Simulation summary

| crystal | symmetry | case | functional | remark | result |
|---|---|---|---|---|---|
| tetragonal (P42/nmc) ZrO2 with Er on 6.25% of the cation sites and compensating vacancies on 1.56% of the O sites | - | clamped to the polar phase's (111) plane at -2% biaxial strain, in its own lowest orientation, one quasi-random Zr30Er2O63 cell | PBEsol | not checked against measurements | shortest edge length of the pseudo-cubic unit cell 5.066 Å; b$_{pc}$ (a$_{pc}$ ≤ b$_{pc}$ ≤ c$_{pc}$) 5.075 Å; longest pseudocubic lattice parameter 5.174 Å |
| Os | P63/mmc | r2SCAN structure | LAK + Boltzmann transport with a constant relaxation time | the same calculation in r2SCAN missed its lab check on Hall coefficients for a constant mean free path; the mean Hall coefficient's sign depends on the scattering that is assumed | weak-field ordinary Hall coefficient at 295 K with the magnetic field along the a axis 0.152 ×10⁻¹⁰ m³/C; low-field ordinary Hall coefficient R$_H$ at 295 K for B ∥ c -0.351 ×10⁻¹⁰ m³/C; low-field ordinary Hall constant at 295 K, averaged over field directions (positive if hole-like) -0.016 ×10⁻¹⁰ m³/C |
| YF3(010) | - | reaction Y(CH3)* + F* + Al(CH3)3(g) → Y(CH3)2* + AlF(CH3)2(g) at a top Y atom (originally bonded to 8 F), 1.66 nm² cell | ωB97M-V//r2SCAN+rVV10 | not checked against measurements | ΔE$_{uptake}$ of the ligand 0.84 eV |
| β-Si$_3$N$_4$(0001) terminated with 6.0 NH$_2$ and 6.0 NH groups per nm² | - | reaction N-H* + SiH2I2 → N-SiHI2* + H2 (first ligand exchange), computational cell spanning 1.50 nm^2 | r2SCAN+rVV10 | - | H-H distance at the transition state (a bond that the reaction forms) 1.02 Å; TS bond length of the new Si-N bond 1.79 Å; TS bond length of the scissile N-H bond 1.34 Å; TS bond length of the scissile Si-H bond 1.78 Å; lower bound on the magnitude of the unstable-mode frequency at the transition state 1403 cm-1 |
| Sn(NMe2)4 adsorbed on TiN(111), with a full layer of O in the places of the next N | - | not dissociated, surface concentration 1.08E14 cm-2 | vdW-DF2 | an idealized termination; a bond of the surface opens | min. d(N–Ti), adsorbate N to surface Ti 2.34 Å |
| SiH$_3$Cl* ⟶ SiH$_3$* + Cl* dissociation on the mixed Ru/Si-terminated (110) facet of RuSi (CsCl type) | - | - | rev-vdW-DF2 | the saddle has no imaginary mode on a rigid slab; it probably has a faster way to split | breaking Si-Cl bond distance at the TS 2.86 Å; net QTAIM charge on the adsorbate in the transition state -0.21 e; ZPE correction to the forward barrier -0.06 eV |
| copper | Fm$\bar{3}$m, No. 225 | (111) cleavage through a layer of substitutional Y on Cu sites, yttrium sheet concentration 4.52/nm², equivalent to 1 in every 4 primitive planar cells, neutral supercell, to be split at an interlayer distance of 2.06 Å, Y in the still intact crystal | r2SCAN | - | partial charge on yttrium from Bader analysis 1.60 e; closest Y-Cu contact 2.499 Å; length increase ΔL perpendicular to the sheet 1.10 Å |
| the reaction SiClI* → SiI* + Cl* on Si-terminated tetragonal WSi2(112) | - | - | harmonic transition-state theory on rev-vdW-DF2 | this method missed its lab check on barriers | base-10 logarithm of the forward reaction rate constant in s⁻¹ at 200 °C 9.5; base-10 logarithm of the forward reaction rate constant in s⁻¹ at 300 °C 10.0; base-10 logarithm of the forward reaction rate constant in s⁻¹ at 400 °C 10.4; log10 of the reverse rate coefficient in s⁻¹ per surface site at 300 °C, for unit coverages of the reacting species 7.2 |
| non-crystalline InGaZnO$_4$ carrying 6.9 OH per nm² of surface | - | Cl atom (in Cl2HSi; bonded to Si; accepting an H bond from O; one of 2 alike) of reacted SiHCl3 (split into Cl2HSi (on O) and Cl (on Ga)), surface coverage 0.86 nm⁻² | HSE06 ΔSCF on r2SCAN+rVV10 geometries | its lab check passed, but had no case like this; one small patch, and a learned potential made the glass; the surface is metastable, as it has a lower form; other products may be lower | Cl 2p3/2 binding energy (referenced to the vacuum level of the adsorbate-free surface, calibrated to one measured line) 205.34 eV |
| hafnium zirconate | Cmmm, No. 65 | W atom occupying a Hf lattice site (WHf) | r2SCAN with HSE06 band edges | such peaks were too low in GaN | peak photon energy emitted if hole capture by the +1 charge state is radiative 1.93 eV |
| an isolated pair of neutral V and Se atoms | - | lowest electronic state found, head-on collision, by centre-of-mass energy | scalar-relativistic LDA | not checked against measurements | classical turning point at 1000 eV 0.542 Å; classical turning point at 3000 eV 0.3804 Å |
| gas-phase dissociative electron attachment e⁻ + Ta(NEt)I3 → TaI3⁻ + NEt | - | - | B2GP-PLYP-D3(BJ)//ωB97X-D3(BJ) | not checked against measurements; the double hybrid and the other functionals disagree | thermochemical onset at 0 K 4.95 eV |
| Ca-substituted polar orthorhombic ZrO$_2$ with Ca on 9.38% of cation sites and 4.69% of the O sites vacant to compensate it | - | 0 GPa, one Zr$_{29}$Ca$_3$O$_{61}$ quasirandom supercell, spatially uniform +P to −P switching, tetragonal pathway | r2SCAN+rVV10 | not checked against measurements; the polar phase is strongly distorted; the tetragonal structure is distorted; the reversed state isn't stable | kinetic barrier to reach the tetragonal polymorph 0.3 meV per formula unit |
| amorphous In-Ga-Zn-O (In:Ga:Zn = 4:2:3) | - | In atom (bonded to 5 O; to 6 O without the defect; 2.46 Å from the defect) at an O vacancy holding two H (charge +2; as one H on metal and a hydroxyl; the missing O was bonded to 1 In, 1 Ga and 2 Zn; nearest metals Ga at 1.8 Å, Zn at 2.1 Å, In at 2.5 Å, Zn at 2.9 Å and Zn at 3.5 Å) | r2SCAN | such values missed their lab check, which had only other elements; a learned potential made the glass | QCC C_Q for In-115 272 MHz; EFG asymmetry parameter η 0.82 |
| adsorbate-free Mo (110) facet | - | surface Mo atom (bonded to 10 Mo, and to 2 C of the adsorbate; 0.1 Å above the adsorbate-free surface's top heavy atom) beside intact adsorbed C2H4, surface coverage 0.89 nm⁻² | r2SCAN on r2SCAN+rVV10 geometries | at best metastable, as a reacted form is lower | ground-state q$_{Bader}$(Mo) 0.31 e; Bader charge of Mo with the core hole (hole charge included) -0.14 e |
| Si–O bond cleavage in Si(OH)F$_2$-OSiH$_3$ (SiO$_2$ cluster model) by HF with acetic acid in aqueous solution | - | 3 extra explicit H2O, [preassociated etchant] = 1 M, associative mechanism | r2SCAN-D4/SMD//B3LYP-D4 | this method missed its lab check; no saddle was found, so a constrained structure stands in for it; in ωB97M-V/SMD it lies below a neighboring minimum, so is no barrier from that side | ΔG‡ for Si-O bond cleavage via TS3 measured from the separated reactants at 25 °C 17.5 kJ/mol |
| otherwise clean Si(001)-(2×1) with a Ge top layer | - | reaction SiH2CH3* → SiH(CH3)* + H* (decomposition of an adsorbed fragment; the group's H moves to a surface Ge atom that is three or more bonds from its site, and its Si atom bonds to a surface Ge atom that is two bonds from its site) at the two atoms of one dimer (Ge-SiH2CH3 and Ge-H), 2.36 nm² simulation cell | r2SCAN+rVV10 | not checked against measurements | ΔE to the best-site product found -0.30 eV |
| the Al adatom on Al/Ni-terminated CsCl-type NiAl(211) | - | ideal cut | RPBE + transition-state theory with r2SCAN vibrations | the same calculation in r2SCAN missed its lab check on pure metals' adatoms | log₁₀(D$_∥$ / cm² s⁻¹) of the defect at 300 °C, parallel to [01$\bar{1}$] -11.3; log10 of the surface mass-transport diffusivity δD (cm³/s) at 100 °C along [01$\bar{1}$], stoichiometric crystal -28.7; log10 of the surface mass-transport diffusivity δD (cm³/s) at 300 °C along [01$\bar{1}$], stoichiometric crystal -21.8; log10 of the surface mass-transport diffusivity δD (cm³/s) at 400 °C along [01$\bar{1}$], stoichiometric crystal -19.9 |
| pristine α-Al$_2$O$_3$(0001) | - | surface Al atom (bonded to 3 O, and to I of the adsorbate; 0.5 Å above the adsorbate-free surface's top heavy atom) beside reacted HfI4 (split into HfI3 (on Al and O) and I (on Al)), surface coverage 0.73 nm⁻² | r2SCAN on r2SCAN+rVV10 geometries | other products may be lower | ground-state q$_{Bader}$(Al) 2.44 e; Bader charge of Al with the core hole (hole charge included) 2.63 e |
| non-crystalline Ta$_2$O$_5$ with 4.7 surface OH groups per square nanometer | - | trichloro(cyclopentadienyl)hafnium adsorbed, 10 Pa gas pressure, 1.27 nm² cell | transition-state theory on rev-vdW-DF2//r2SCAN+rVV10 | not checked against measurements; includes a surface proton's move; one patch of a glass that a learned potential made; the slab has a lower form | log10 of the equilibrium fractional coverage by the intact molecule at 250 °C, ignoring reactions 0.0 |
| W(110) with 5.3×10¹⁴ cm⁻² Cl adsorbed on the terrace | - | etch step *WOCl2 + *Cl → WOCl3(g) (the W is an adatom, and takes Cl from the terrace), in-plane supercell area: 1.13 nm2 | r2SCAN+rVV10 | the open-shell product is less sure | zero-point vibrational energy correction to the reaction energy, final state the separated products -0.03 eV |
| one Ge atom filling a single Ru vacancy 4.3 Å beneath the Al-terminated (100) facet of RuAl | - | - | rev-vdW-DF2 | this method missed its lab check on pure metals | reaction energy ΔE for host + Ge(s) → Ge-substituted host + Ru(s) 0.89 eV |
| m-hafnium(IV) oxide | - | Pb atom occupying a Hf lattice site (PbHf), most stable geometry for each charge state | DD-r2SCAN | not checked against measurements | minimum eigenvalue of the elastic dipole tensor P(q = -2), electron chemical potential at the VBM (positive for a defect that expands the host) 16.8 eV; P$_2$ (principal elastic dipole components ordered P$_1$ ≤ P$_2$ ≤ P$_3$, positive = expansive), q = -2, E$_F$ = E$_{VBM}$ 22.0 eV; highest elastic dipole principal value for the defect with charge -2, Fermi level at the top of the valence band (expansion positive) 30.6 eV |
| amorphous Ga2O3 | - | Ga atom (neighbours O at 1.82, 1.85, 1.90, 1.92 and 2.25 Å; nearest metal Ga at 2.82 Å; 4.59 Å from the defect) at an O vacancy (charge +1; the missing O was bonded to 3 Ga; nearest metals Ga at 1.9 Å, Ga at 2.2 Å, Ga at 2.6 Å, Ga at 2.7 Å and Ga at 2.9 Å) | HSE06 on r2SCAN geometries | not checked against measurements; a learned potential made the glass; this method's Ga and In couplings were 30 to 70% too small in two measured radicals; the isotropic part lacks core polarization; this form is never the stable one in HSE06 | A$_{iso}$(⁶⁹Ga) 119 MHz; smallest-magnitude ⁶⁹Ga A-tensor principal value 114 MHz; ⁶⁹Ga hyperfine tensor eigenvalue of second-largest magnitude 114 MHz; ⁶⁹Ga hyperfine principal value (largest in magnitude) 127 MHz |